Q: What does r²SCAN give for Ca4AgIn12 in Im-3m, no. 229?
A: The shear modulus is 20 GPa and the tensile modulus is 52 GPa.

Task: estimate the r²SCANh result for Ca8Ti8Te7SO48 in P312, no. 149.
Answer: calculated VBM–CBM gap 3.80 eV

Task: estimate the r²SCAN result for the (110) Mg2HgS3 surface in Cmc21, no. 36.
Answer: γ_surf 0.43 J/m2

Task: estimate the r²SCAN+rVV10 result for the (011) Rb2AgVSe4 surface in Fddd, no. 70.
Answer: γ_surf 0.23 J/m2

Task: estimate the r²SCAN result for SbSiTe3 in R-3, no. 148.
Answer: E_form -0.15 eV atom⁻¹

Task: estimate the r²SCAN result for ThRu2Si2 in I4/mmm, no. 139.
Answer: magnetic moment per atom 0.00 μB per atom

Q: What does the study of a defect (r²SCAN, against HSE06's band edges) give for substitutional Mg on the Bi site (Mg_{Bi}) in Bi2(SeO3)3 in P21/c, no. 14?
A: The ΔE_f of the defect at midgap under optimal growth conditions for its formation is 0.62 eV.

Q: What does r²SCAN give for Fe3GaSn2 in P6/mmm, no. 191?
A: The K_0 is 107 GPa.